Computed values

We ran DD-r2SCANH on neutral antisite Se on the Sb sublattice (Se(Sb)) in SbSeCl (P2_1/m, monoclinic) (24-site supercell) and found that its calculated gap between filled and empty levels is 0.750 eV, its net spin moment of the cell is 1 μB and its largest spin moment on one atom is 0.273 μB.
When gallium(III) antimonide is calculated with revTPSS, the calculated gap between filled and empty levels is 0.141 eV.
We ran PBEsol on Ruddlesden-Popper SrSm2Al2O7 and found that its calculated gap between filled and empty levels is 0.000 eV.
When S at the Br position (S(Br)) in a sheet of RhTeBr (1 out of 12) is calculated with r²SCAN, the calculated gap between filled and empty levels is 0.492 eV.
When Al at the Hg position (Al(Hg)) (next to 4 Te) in Cd3Hg2STe4 (R3m, rhombohedral) (1 out of 8) is calculated with PBEsol, the calculated gap between filled and empty levels is 0.000 eV.
When Cd6Hg12Zn3Te20I (Cm) is calculated with r²SCAN, the calculated gap between filled and empty levels is 0.000 eV.
When InGaSb2 (Pmn2_1, orthorhombic) is calculated with PBEsol, the calculated gap between filled and empty levels is 0.000 eV.
We ran HSE12 on LaYO2 (R-3m, rhombohedral) and found that its calculated gap between filled and empty levels is 0.000 eV.
When V substituting for Hg in cinnabar (HgS) (P3221) (1 in 12) is calculated with HSE06, the calculated gap between filled and empty levels is 1.503 eV, the net spin moment of the cell is 3 μB and the largest spin moment on one atom is 2.594 μB.
When Rh at the Ru position (Rh(Ru)) in FeSi-type ruthenium monosilicide (P2_13, cubic) (1 out of 16) is calculated with HSE06, the calculated gap between filled and empty levels is 0.000 eV and the largest spin moment on one atom is 0.291 μB.
When Zn substituting for Al in Nb3Al2C (P4132) (6.25% Zn) is calculated with GAM, the calculated gap between filled and empty levels is 0.000 eV.
When CdZnO2 (R3m, rhombohedral) is calculated with optB86b-vdW, the calculated gap between filled and empty levels is 0.000 eV.